Computed values

Formula  Symmetry  System  Method  Remark  Result
Au6Zn8Sn  R-3  Ga incorporated on the Zn sublattice (GaZn) (6-fold site), 1 in every 16 substituted  BEEF-vdW  doubtful  N(E) within ~0.4 eV of EF 0.246 states/eV per atom
Mn2Cl2BrI  Cm  neutral Mn self-interstitial (Mn_i), 24-atom supercell  DFT-LDA  doubtful: the moment doesn't fit the electron count, so bands are partly filled on this k-mesh  M_tot per cell 4.24 Bohr magnetons; maximum site-projected spin moment 4.138 Bohr magnetons